At the r2SCAN meta-GGA level, Zn2GeSiP4 [I-4] shows a maximum squared thickness-shear coupling factor of 0.0 %, a maximum effective transverse piezoelectric coefficient e31,f of 0.09 C m⁻² and a highest piezoelectric harvester figure of merit of 0.1 GPa.
At the r2SCAN meta-GGA level, SrIr2P2 [P3221] shows a maximum squared thickness-shear coupling factor of 7.2 %, a maximum effective transverse piezoelectric coefficient e31,f of 1.86 C m⁻² and a highest piezoelectric harvester figure of merit of 9.4 GPa.
According to r2SCAN meta-GGA, Al4CdP4Se [R3m, rhombohedral] has a maximum squared thickness-shear coupling factor of 0.1 %, a maximum effective transverse piezoelectric coefficient e31,f of 0.06 C m⁻² and a highest piezoelectric harvester figure of merit of 0 GPa.
According to r2SCAN+U and HSE06, InCrVF6 [P312] has a maximum squared thickness-shear coupling factor of 0.9 %, a maximum effective transverse piezoelectric coefficient e31,f of 0.16 C m⁻² and a highest piezoelectric harvester figure of merit of 0.37 GPa.
At the r2SCAN meta-GGA level, MgO2Zn [P3m1, trigonal] shows a maximum squared thickness-shear coupling factor of 54.5 %, a maximum effective transverse piezoelectric coefficient e31,f of 2.77 C m⁻² and a highest piezoelectric harvester figure of merit of 49.9 GPa.
At the r2SCAN meta-GGA level, InO4Ta [Pnc2, orthorhombic] shows a maximum squared thickness-shear coupling factor of 19.9 %, a maximum effective transverse piezoelectric coefficient e31,f of 1.80 C m⁻² and a highest piezoelectric harvester figure of merit of 16.0 GPa.
At the r2SCAN meta-GGA level, HgMgS2 [Pmc21, orthorhombic] shows a maximum squared thickness-shear coupling factor of 6.4 %, a maximum effective transverse piezoelectric coefficient e31,f of 0.59 C m⁻² and a highest piezoelectric harvester figure of merit of 3.1 GPa.
According to r2SCAN+rVV10 and r2SCAN, In2GeS [I-42d] has a maximum squared thickness-shear coupling factor of 0.7 %, a maximum effective transverse piezoelectric coefficient e31,f of 0.18 C m⁻² and a highest piezoelectric harvester figure of merit of 0.2 GPa.
At the r2SCAN meta-GGA level, AlCuMg2Se4 [I-42m, tetragonal] shows a maximum squared thickness-shear coupling factor of 2.1 %, a maximum effective transverse piezoelectric coefficient e31,f of 0.21 C m⁻² and a highest piezoelectric harvester figure of merit of 0.7 GPa.
According to r2SCAN meta-GGA, BMgO4Sc [Pmc21, orthorhombic] has a maximum squared thickness-shear coupling factor of 0.9 %, a maximum effective transverse piezoelectric coefficient e31,f of 0.42 C m⁻² and a highest piezoelectric harvester figure of merit of 1.8 GPa.
According to r2SCAN meta-GGA, O4SnTi [Cm, monoclinic] has a maximum squared thickness-shear coupling factor of 1.9 %, a maximum effective transverse piezoelectric coefficient e31,f of 0.76 C m⁻² and a highest piezoelectric harvester figure of merit of 3.3 GPa.
According to r2SCAN meta-GGA, half-Heusler GeNiZr [F-43m, cubic] has a maximum squared thickness-shear coupling factor of 1.3 %, a maximum effective transverse piezoelectric coefficient e31,f of 0.54 C m⁻² and a highest piezoelectric harvester figure of merit of 1.4 GPa.
According to r2SCAN+rVV10 and r2SCAN, La2Se4Sr [I-42d, tetragonal] has a maximum squared thickness-shear coupling factor of 1.7 %, a maximum effective transverse piezoelectric coefficient e31,f of 0.36 C m⁻² and a highest piezoelectric harvester figure of merit of 0.77 GPa.
At the r2SCAN meta-GGA level, SrScSi4N7 [P63mc] shows a maximum squared thickness-shear coupling factor of 0.1 %, a maximum effective transverse piezoelectric coefficient e31,f of 0.17 C m⁻² and a highest piezoelectric harvester figure of merit of 0.2 GPa.
According to r2SCAN+U and HSE06, BaFe2O4 [Cmc21, orthorhombic] has a maximum squared thickness-shear coupling factor of 3.1 %, a maximum effective transverse piezoelectric coefficient e31,f of 0.47 C m⁻² and a highest piezoelectric harvester figure of merit of 2.2 GPa.
At the r2SCAN+U and HSE06 level, V6O7F5 [P1] shows a maximum squared thickness-shear coupling factor of 0.7 %, a maximum effective transverse piezoelectric coefficient e31,f of 0.46 C m⁻² and a highest piezoelectric harvester figure of merit of 1.2 GPa.
At the r2SCAN+rVV10 and r2SCAN level, AsBrHg3Se4 [P63mc, hexagonal] shows a maximum squared thickness-shear coupling factor of 0.4 %, a maximum effective transverse piezoelectric coefficient e31,f of 0.06 C m⁻² and a highest piezoelectric harvester figure of merit of 0.03 GPa.
At the r2SCAN meta-GGA level, NbPt2ScSn2 [Pmn21, orthorhombic] shows a maximum squared thickness-shear coupling factor of 0.2 %, a maximum effective transverse piezoelectric coefficient e31,f of 0.18 C m⁻² and a highest piezoelectric harvester figure of merit of 0.17 GPa.
According to r2SCAN meta-GGA, langasite-type Ba3Ga2Ge4O14 has a maximum squared thickness-shear coupling factor of 3.2 %, a maximum effective transverse piezoelectric coefficient e31,f of 0.55 C m⁻² and a highest piezoelectric harvester figure of merit of 3.3 GPa.
According to r2SCAN meta-GGA, LiVO2(TeO3) [P212121] has a maximum squared thickness-shear coupling factor of 7.4 %, a maximum effective transverse piezoelectric coefficient e31,f of 0.77 C m⁻² and a highest piezoelectric harvester figure of merit of 3.2 GPa.
According to r2SCAN+rVV10 and r2SCAN, defect chalcopyrite Al2CdTe4 has a maximum squared thickness-shear coupling factor of 0.7 %, a maximum effective transverse piezoelectric coefficient e31,f of 0.13 C m⁻² and a highest piezoelectric harvester figure of merit of 0.2 GPa.
According to r2SCAN+U and HSE06, FeO6TaTi [P42nm, tetragonal] has a maximum squared thickness-shear coupling factor of 0.3 %, a maximum effective transverse piezoelectric coefficient e31,f of 0.48 C m⁻² and a highest piezoelectric harvester figure of merit of 0.45 GPa.
At the r2SCAN+rVV10 and r2SCAN level, cadmoselite (CdSe) shows a maximum squared thickness-shear coupling factor of 3.1 %, a maximum effective transverse piezoelectric coefficient e31,f of 0.34 C m⁻² and a highest piezoelectric harvester figure of merit of 1.3 GPa.
At the r2SCAN meta-GGA level, AlO6Y3 [Cmc21, orthorhombic] shows a maximum squared thickness-shear coupling factor of 1.5 %, a maximum effective transverse piezoelectric coefficient e31,f of 0.46 C m⁻² and a highest piezoelectric harvester figure of merit of 1.8 GPa.
At the r2SCAN+rVV10 and r2SCAN level, MgGaAlTeSe3 [P1] shows a maximum squared thickness-shear coupling factor of 1.6 %, a maximum effective transverse piezoelectric coefficient e31,f of 0.22 C m⁻² and a highest piezoelectric harvester figure of merit of 0.63 GPa.
According to r2SCAN meta-GGA, B3Ca4O10Y [Cm, monoclinic] has a maximum squared thickness-shear coupling factor of 6.9 %, a maximum effective transverse piezoelectric coefficient e31,f of 0.71 C m⁻² and a highest piezoelectric harvester figure of merit of 5.3 GPa.
At the r2SCAN+rVV10 and r2SCAN level, chalcopyrite GaLiTe2 shows a maximum squared thickness-shear coupling factor of 0.0 %, a maximum effective transverse piezoelectric coefficient e31,f of 0.02 C m⁻² and a highest piezoelectric harvester figure of merit of 0.01 GPa.
At the r2SCAN meta-GGA level, O6SiSrTe [P312, trigonal] shows a maximum squared thickness-shear coupling factor of 1.0 %, a maximum effective transverse piezoelectric coefficient e31,f of 0.37 C m⁻² and a highest piezoelectric harvester figure of merit of 1.6 GPa.
At the r2SCAN meta-GGA level, BiO3Y [R3c, rhombohedral] shows a maximum squared thickness-shear coupling factor of 49.9 %, a maximum effective transverse piezoelectric coefficient e31,f of 4.03 C m⁻² and a highest piezoelectric harvester figure of merit of 41.8 GPa.
At the r2SCAN+rVV10 and r2SCAN level, AgBaBiSr [F-43m, cubic] shows a maximum squared thickness-shear coupling factor of 0.0 %, a maximum effective transverse piezoelectric coefficient e31,f of 0.06 C m⁻² and a highest piezoelectric harvester figure of merit of 0.01 GPa.
At the r2SCAN meta-GGA level, Ge3SiO8 [P3221] shows a maximum squared thickness-shear coupling factor of 5.2 %, a maximum effective transverse piezoelectric coefficient e31,f of 0.38 C m⁻² and a highest piezoelectric harvester figure of merit of 2.9 GPa.
According to r2SCAN meta-GGA, monoclinic La2O7Ti2 has a maximum squared thickness-shear coupling factor of 5.3 %, a maximum effective transverse piezoelectric coefficient e31,f of 1.31 C m⁻² and a highest piezoelectric harvester figure of merit of 3.2 GPa.